formula & symmetry & system & functional & remark & result \\
\hline
ScFe₅Al₇ & Imm2 & - & r2SCAN with spin–orbit coupling & - & magnetic anisotropy constant 0.53 MJ/m³; magnetic anisotropy energy 0.12 meV per magnetic atom; magnetic anisotropy field 2.0 T; magnetic hardness parameter 1.24; bound on the energy product 85 kJ/m³ \\
MgPtIrO₆ & P3̄1c & - & DFT (r2SCAN) & - & quadrupole coupling size (Ir) 128 MHz; highest NQR line (Ir) 63.9 MHz \\
B-type Sc2O3 & C2/m & interstitial O, in the growth that favours it most & r2SCAN with HSE06 band edges & - & formation energy with Fermi level at valence band top (charge +2) 0.95 eV \\
2D heterostructure GeBi₂Te₄/bismuth telluroiodide & - & - & r2SCAN+rVV10 & unreliable, as it has next to no gap & interface dipole -0.006 eV \\